Within RPBE on r2SCAN geometries, one impact of a neutral 75 eV Ar atom on Si(100)-(2×1), with one F on each dimer atom (incident along the normal, aimed at a point 0.1 Å from the middle of the widest gap between the top atoms, on a line that passes 1.89 Å from Si 1.2 Å below the top and 0.15 Å from Si 2.5 Å below the top, slab at 0 K, at the moment of the greatest force on the projectile) (remark: not checked against measurements; one trajectory, not a mean) is found to have an E_pot relative to the resting slab plus the isolated projectile of 35.60 eV.